Simulation summary

Q: What does r2SCAN+rVV10, without spin-orbit coupling, over all directions give for B2O6Zn3 (space group No. 58)?
A: The electron effective mass is 0.40 electron masses.

Task: estimate the HSE06 with spin-orbit coupling where it matters, over all directions result for Al2Ga4O9 (space group No. 12) (carriers: electrons).
Answer: electron effective mass 0.38 electron masses

Task: estimate the r2SCAN result for BaCaHfO4 (space group No. 63).
Answer: electron effective mass 1.42 electron masses

Q: What does r2SCAN+rVV10 give for Na3O6Pr2Y (space group No. 70)?
A: The electron effective mass is 0.43 electron masses.

Q: What does r2SCAN give for CaF6Sn (space group No. 163)?
A: The electron effective mass is 0.78 electron masses.

Q: What does r2SCAN+rVV10, without spin-orbit coupling, over all directions give for Ga2S3 (space group I-4)?
A: The electron effective mass is 0.31 electron masses.

Task: estimate the r2SCAN+rVV10 result for BaLu2O7Pr2 (space group No. 36).
Answer: electron effective mass 1.93 electron masses

Task: estimate the r2SCAN+rVV10 result for Cd4MnSe4Te (space group No. 82).
Answer: electron effective mass 0.10 electron masses

Q: What does r2SCAN+rVV10 give for InNb4Te4Se4 (space group R3m)?
A: The electron effective mass is 5.84 electron masses.

Q: What does r2SCAN+rVV10 give for ClHOZn (space group No. 186)?
A: The electron effective mass is 0.35 electron masses.

Q: What does r2SCAN+rVV10 give for AlAsGeO6 (space group No. 31)?
A: The electron effective mass is 0.35 electron masses.

Q: What does r2SCAN+rVV10, without spin-orbit coupling, over all directions give for Cs2GeSe3 (space group No. 12)?
A: The electron effective mass is 1.91 electron masses.

Task: estimate the r2SCAN+rVV10, without spin-orbit coupling, over all directions result for GaNaSe2 (space group No. 33).
Answer: electron effective mass 0.25 electron masses

Task: estimate the HSE06 with spin-orbit coupling where it matters, over all directions result for clinopyroxene MgGeO3 (space group C2/c).
Answer: electron effective mass 0.39 electron masses

Q: What does r2SCAN+rVV10 give for AsGaO4 (space group No. 14)?
A: The electron effective mass is 0.30 electron masses.

Task: estimate the HSE06 with spin-orbit coupling where it matters, over all directions result for O8SiSn6 (space group No. 186).
Answer: electron effective mass 0.48 electron masses

Task: estimate the r2SCAN+rVV10 result for KSrBi(BO3)2 (space group P21/m).
Answer: electron effective mass 0.63 electron masses

Q: What does HSE06 with spin-orbit coupling where it matters, over all directions give for β-Y2Si2O7 (space group C2/m)?
A: The electron effective mass is 0.55 electron masses.

Q: What does HSE06 with spin-orbit coupling where it matters, over all directions give for SrCa2O3 (space group P-3m1)?
A: The electron effective mass is 0.55 electron masses.

Task: estimate the r2SCAN+rVV10 result for AsGeInO6 (space group No. 150).
Answer: electron effective mass 0.25 electron masses

Task: estimate the HSE06 with spin-orbit coupling where it matters, over all directions result for Cl3Ho2O (space group No. 12) (remark: without spin-orbit coupling).
Answer: electron effective mass 2.11 electron masses

Q: What does r2SCAN+rVV10, without spin-orbit coupling, over all directions give for BaPbS2 (space group No. 38)?
A: The electron effective mass is 0.47 electron masses.

Q: What does r2SCAN, over all directions give for As2S6Sr3 (space group No. 14)?
A: The electron effective mass is 1.04 electron masses.

Q: What does r2SCAN, over all directions give for H2O4Pb3 (space group No. 114)?
A: The electron effective mass is 1.39 electron masses.

Task: estimate the HSE06 with spin-orbit coupling where it matters, over all directions result for Bi2MoO6 (space group No. 29).
Answer: electron effective mass 1.60 electron masses

Task: estimate the r2SCAN, without spin-orbit coupling, over all directions result for Mg4O7Zn3 (space group No. 139).
Answer: electron effective mass 0.30 electron masses

Task: estimate the HSE06 with spin-orbit coupling where it matters, over all directions result for alpha-HO4PSr (space group No. 2) (carriers: electrons).
Answer: electron effective mass 0.50 electron masses

Q: What does r2SCAN+rVV10, without spin-orbit coupling, over all directions give for Ge2O6Ti (space group No. 136)?
A: The electron effective mass is 1.05 electron masses.

Task: estimate the r2SCAN, without spin-orbit coupling, over all directions result for Al3CaO7Sc (space group No. 2).
Answer: electron effective mass 0.50 electron masses

Q: What does r2SCAN give for AlBaLaO4 (space group No. 62)?
A: The electron effective mass is 0.56 electron masses.

Q: What does r2SCAN give for CMgN2 (space group No. 166)?
A: The electron effective mass is 0.95 electron masses.

Task: estimate the r2SCAN+rVV10 result for I3InV (space group No. 194).
Answer: electron effective mass 0.77 electron masses